Calculated properties

Ce-doped monoclinic Hf0.5Zr0.5O2 (P21/c) with 6.25% of cation sites substituted, clamped to the polar phase's (001) plane at +1% biaxial strain, in its own lowest orientation, one quasi-random Hf15Zr15Ce2O64 cell by r2SCAN+rVV10 => effective coordination number of Ce 6.7, mean bond length of Ce 2.258 Å, effective coordination number of Hf 6.8, mean bond length of Hf 2.138 Å, effective coordination number of Zr 6.8, mean bond length of Zr 2.152 Å
Ce-doped antipolar orthorhombic Pbca ZrO2 with 6.25% of the cation sites occupied by Ce, clamped to the polar phase's (111) plane at -1% biaxial strain, in its own lowest orientation, one quasi-random Zr30Ce2O64 cell by r2SCAN+rVV10 => effective coordination number of Ce 6.8, mean bond length of Ce 2.258 Å, effective coordination number of Zr 6.8, mean bond length of Zr 2.146 Å, effective coordination number of O 3.4, mean bond length of O 2.149 Å